| formula | system | method | remark | ¹⁷O QCC (C_Q) [MHz] |
|---|---|---|---|---|
| non-crystalline InGaZnO4 | O atom (bonded to 3 In and 1 Ga; 2.89 Å from the defect) at interstitial H (charge -1; as a hydroxyl; nearest metals Zn at 2.5 Å, Ga at 2.6 Å, Ga at 2.6 Å, Zn at 2.7 Å and In at 3.0 Å) | HSE06 on r²SCAN geometries | such values missed their lab check; a learned potential made the glass; it may ionize in a larger cell; metals trap two of the electrons, and in HSE06 such forms are almost never as stable as charge +1; includes a lasting rearrangement of the glass | -2.31 |